Te–Al in Si (thickness 3 µm, doping 1.2E15 cm-3) / PBE plus HSE06's difference at one k-point, with HSE06 band edges / first trap level above Ev 0.984 eV / position of the last level below the conduction band minimum (CBM) 0.171 eV
S–Ge in 8 µm of silicon, doped to 3e14 cm⁻³ / VASP (PBE, one k-point) / first trap level above Ev 0.369 eV / position of the last level below the conduction band minimum (CBM) 0.447 eV / log10 dark current -16.4 A/cm²
O in 1.9 µm of silicon, doped to 2e14 cm⁻³ / VASP (PBE, full mesh) / first trap level above Ev 0.900 eV / position of the last level below the conduction band minimum (CBM) 0.254 eV / log10 dark current -19.7 A/cm²
O–Ge in Si (thickness 4 µm, doping 1E15 cm-3) / VASP (PBE, full mesh) / first trap level above Ev 0.884 eV / position of the last level below the conduction band minimum (CBM) 0.270 eV / log10 dark current -18.9 A/cm²